First-principles data

Calculations on CaLaRu2O6 (space group Fm-3m) with revPBE yield a net magnetization of 0.33 μB/atom.
With DFT (LDA), we obtain for Zn3Mn (space group Pm-3m) (fixed Ni3Mn cell) a net magnetization of 0.31 μB/atom.
With vdW-DF-C09, we obtain for RuIrCo (space group P3m1) a net magnetization of 0.00 μB/atom.
In the lab, CoPd3 (phase not stated) at ambient pressure shows a saturation moment per atom of 0.84 μB. With DFT (LDA), we obtain for CoPd3 (space group P-6m2) (at 2 GPa) a net magnetization of 0.65 μB/atom.
With PBE+U, we obtain for RbAg7Fe2O6 (space group C2/m) a net magnetization of 0.00 μB/atom.
With DFT-PBE, we obtain for Ba3TaTi2O9 (space group P4/mmm) (-3% uniaxial strain parallel to [100]) a net magnetization of 0.03 μB/atom.
With DFT-PBEsol, we obtain for Mn3Co3Sn2 (space group P4mm) (+0.75% uniaxial strain parallel to [100]) (remark: not the ground state) a net magnetization of 1.35 μB/atom.
Calculations on NiVSbO6 (space group Cc) (fixed NiVBiO6 cell) with RPBE yield a net magnetization of 0.22 μB/atom.
With DFT-PBE, we obtain for B-phase VO2 (+1% biaxial strain parallel to (100)) a net magnetization of 0.33 μB/atom.
Calculations on BaMnSb2 (space group I4/mmm) (+2.4% biaxial strain parallel to (100)) with DFT-PBEsol yield a net magnetization of 0.00 μB/atom.
In the lab, CoFe (Pm-3m) shows a saturation moment per atom of 2.35 μB (CsCl type (B2), atomically ordered). Calculations on CoFe (space group Pm-3m) with WC yield a net magnetization of 2.20 μB/atom.
With PBE+U, we obtain for fresnoite-type Rb2V3O8 a net magnetization of 0.08 μB/atom.
With DFT-r2SCAN, we obtain for Pb4Cr2O7 (space group Cmce) a net magnetization of 0.00 μB/atom.
Calculations on CoCu (space group C2/m) with DFT (LDA) yield a net magnetization of 0.75 μB/atom.
With DFT-HSE06, we obtain for YCrO3 (space group Pnma) (spins alternating (110) planes) a net magnetization of 0.00 μB/atom.
Calculations on Mn2PCl (space group P3m1) with DFT-PBEsol (remark: not the ground state) yield a net magnetization of 1.51 μB/atom.